According to r²SCAN on r²SCAN+rVV10 geometries, a Ru atom (bonded to 10 C) of intact adsorbed Ru(EtCp)2 on amorphous HfO₂ with 6.7 F atoms/nm² (areal coverage of 0.84 per square nanometer) (remark: one small patch, and a learned potential made the glass; the surface is metastable, as it has a lower form) has a Ru Bader charge (ground state) of 0.59 e, a Bader charge on core-ionised Ru, counting the hole's positive charge of 0.36 e and a ΔN_Bader of the adsorbate (core-hole state minus ground state, overestimates charge transfer) of 0.09.
At the transition-state theory on HSE06-D3(BJ)//r²SCAN+rVV10 with a ωB97M-V cluster correction level, the reaction O-H* + SiH3(NiPr2) → O-SiH3* + HNiPr2 (first ligand exchange) on Si(111), with one OH on each top Si atom (slab area 1.15 nm² per cell) (remark: r2SCAN+rVV10 missed its lab check on barriers) shows a base-10 log of the elementary-step rate constant, in s⁻¹, from the adsorbed initial state at 100 °C of 6.1, a base-10 log of the elementary-step rate constant, in s⁻¹, from the adsorbed initial state at 200 °C of 7.3, a base-10 log of the elementary-step rate constant, in s⁻¹, from the adsorbed initial state at 300 °C of 8.1 and a base-10 log of the elementary-step rate constant, in s⁻¹, from the adsorbed initial state at 400 °C of 8.7.